r2SCAN + SOC run on K3Cu3P2 in R-3m (remark: The undoped crystal's own electrons and holes change the coefficient by 10 μV/K or more up to 10¹⁸ per cm³ at 900 K, and the second set's often at heavier doping and lower temperature too. Those values hang on the gap, and on giving electrons and holes the same relaxation time. r2SCAN usually makes a gap too narrow. HSE06 gives these bands a gap of 2.08 eV) finished: intrinsic carrier density at 900 K = 4e+16 per cm³
HSE06 + SOC run on TlGaSe2 in I4/mcm finished: intrinsic carrier density at 600 K = 3.2e+16 per cm³, intrinsic carrier density at 900 K = 6e+17 per cm³
r2SCAN + SOC run on Ge₃Sr₅ in I4/mcm, no. 140 (remark: The undoped crystal's own electrons and holes change the coefficient by 10 μV/K or more up to 10²¹ per cm³ at 300 K, up to 10²¹ at 600 K and up to 10²¹ at 900 K, and the second set's often at heavier doping and lower temperature too. Those values, of which some even have their sign reversed, hang on the overlap, and on giving electrons and holes the same relaxation time. r2SCAN can close a real gap. HSE06 gives these bands no gap) finished: intrinsic carrier density at room temperature = 3e+20 per cm³, intrinsic carrier density at 600 K = 3.9e+20 per cm³, intrinsic carrier density at 900 K = 5.3e+20 per cm³
HSE06 + SOC run on O₂Sb₂Se₃Sr₂ in C2/m, no. 12 finished: intrinsic carrier density at 600 K = 7.6e+14 per cm³, intrinsic carrier density at 900 K = 6.3e+16 per cm³
HSE06 + SOC run on cubic barium bismuth oxide in Fm3̄m, no. 225 finished: intrinsic carrier density at room temperature = 2.9e+17 per cm³, intrinsic carrier density at 600 K = 8.3e+18 per cm³, intrinsic carrier density at 900 K = 3.1e+19 per cm³
r2SCAN + SOC run on Ba5ZrN4F2 in Amm2 (remark: The undoped crystal's own electrons and holes change the coefficient by 10 μV/K or more up to 10¹⁸ per cm³ at 900 K, and the second set's often at heavier doping and lower temperature too. Those values hang on the gap, and on giving electrons and holes the same relaxation time. r2SCAN usually makes a gap too narrow. HSE06 gives these bands a gap of 1.81 eV) finished: intrinsic carrier density at 900 K = 5.8e+16 per cm³
r2SCAN + SOC run on N₂SrZn₂ in P3̄m1, no. 164 (remark: The undoped crystal's own electrons and holes change the coefficient by 10 μV/K or more up to 10¹⁸ per cm³ at 900 K, and the second set's often at heavier doping and lower temperature too. Those values hang on the gap, and on giving electrons and holes the same relaxation time. r2SCAN usually makes a gap too narrow. HSE06 gives these bands a gap of 1.65 eV) finished: intrinsic carrier density at 600 K = 2.7e+15 per cm³, intrinsic carrier density at 900 K = 1.1e+17 per cm³
r2SCAN + SOC run on YAuGe in P63mc (remark: The undoped crystal's own electrons and holes change the coefficient by 10 μV/K or more up to 10²⁰ per cm³ at 300 K, up to 10²⁰ at 600 K and up to 10²⁰ at 900 K, and the second set's often at heavier doping and lower temperature too. Those values, of which some even have their sign reversed, hang on the overlap, and on giving electrons and holes the same relaxation time. r2SCAN can close a real gap. HSE06 gives these bands no gap) finished: intrinsic carrier density at room temperature = 1.8e+20 per cm³, intrinsic carrier density at 600 K = 2.5e+20 per cm³, intrinsic carrier density at 900 K = 3.4e+20 per cm³
r2SCAN + SOC run on AgPdAuF6 in P42nm (remark: The undoped crystal's own electrons and holes change the coefficient by 10 μV/K or more up to 10¹⁸ per cm³ at 300 K, up to 10²⁰ at 600 K and up to 10²¹ at 900 K, and the second set's often at heavier doping and lower temperature too. Those values, of which some even have their sign reversed, hang on the gap, and on giving electrons and holes the same relaxation time. r2SCAN usually makes a gap too narrow. HSE06 gives these bands a gap of 1.04 eV; The holes are so heavy that they may hop rather than move in bands, which the calculation assumes) finished: intrinsic carrier density at room temperature = 4.1e+16 per cm³, intrinsic carrier density at 600 K = 1e+19 per cm³, intrinsic carrier density at 900 K = 7.8e+19 per cm³
HSE06 + SOC run on ordered In₀.₇₅Ga₀.₂₅N in Cm, no. 8 finished: intrinsic carrier density at 600 K = 1e+15 per cm³, intrinsic carrier density at 900 K = 5.9e+16 per cm³
HSE06 + SOC run on In₂STe₂ in I4₁md, no. 109 finished: intrinsic carrier density at 900 K = 1.1e+15 per cm³
HSE06 + SOC run on Ba₂Bi₂Mg in Cmc2₁, no. 36 finished: intrinsic carrier density at room temperature = 2.8e+14 per cm³, intrinsic carrier density at 600 K = 1.3e+17 per cm³, intrinsic carrier density at 900 K = 1.6e+18 per cm³